DFT results

Al(C2H5)2F adsorbed on Al-terminated RuAl(100) | rev-vdW-DF2 | shortest bond from adsorbate Al to surface Al: 2.62 Å | shortest bond from adsorbate Al to surface Ru: 2.64 Å | shortest bond from adsorbate C to surface Al: 2.34 Å | shortest bond from adsorbate F to surface Al: 1.85 Å | longest Al-C bond length within the adsorbate: 2.11 Å | longest C-C bond length within the adsorbate: 1.54 Å
Al(C2H5)3 adsorbed on Al-terminated θ-CuAl2(001) precovered with 1.1 acac per nm², 1.83 nm² cell, acac: acetylacetonate | rev-vdW-DF2 (remark: the surface itself rearranges; it may split as it lands) | shortest bond from adsorbate Al to surface Al: 2.67 Å | shortest bond from adsorbate C to surface Al: 2.21 Å | longest Al-C bond length within the adsorbate: 2.23 Å | longest C-C bond length within the adsorbate: 1.54 Å